First-principles data

HSE06 run on NiSn, (11-20)-oriented film, thickness ≈ 14 Å, Sb substituted for the outermost Sn finished: calculated bandgap = 0.0 eV
r2SCAN run on Ge3S2I2 (C2/m), sheet, 2 layers finished: calculated bandgap = 1.2 eV
LDA run on Ti5Ir6Zn (Immm, no. 71), (001)-oriented surface, t_film = 18.5 Å finished: calculated bandgap = 0.0 eV
LDA run on TaPt2Pd (Pmmn, no. 59) finished: calculated bandgap = 0.0 eV
vdW-DF-cx run on Mn8V3FeAl4 (Pm-3m, no. 221) (remark: doubtful) finished: calculated bandgap = 0.0 eV
GAM run on KGeNO (Pca21, no. 29), (100)-oriented surface, t_film = 5.7 Å finished: calculated bandgap = 2.1 eV
PBEsol run on ZrMoSi (Pnma, no. 62), (010)-oriented surface, t_film = 5.2 Å finished: calculated bandgap = 0.0 eV
HSE06+D3 run on BiInTe3 (P21/m), sheet, 2 layers finished: calculated bandgap = 1.0 eV